First-principles data

Crystal; Case; Theory; Remark; Doping reaction energy (reactant: rock-salt SrO, by-product: monoclinic ZrO2) [eV per Sr]; Magnitude of the doping-induced change in the vacuum-level step [eV]
free-standing ZrO2 slab (parent phase: polar orthorhombic Pca21, orientation: (100), cation layers: 6); polar axis c, 1×2 cell, bare, doped with 1 Sr for Zr and 1 O vacancy per 51 Å² cell, dopants in the middle layers; r2SCAN on r2SCAN+rVV10 geometries; "not checked against measurements; the doped film is only metastable"; 1.282; 0.50